Computed values

1. Rh(EtCp) adsorbed on Rh(111): rev-vdW-DF2 shortest bond from adsorbate Rh to surface Rh 2.52 Å, longest C-C bond length within the adsorbate 1.52 Å, longest Rh-C bond length within the adsorbate 2.22 Å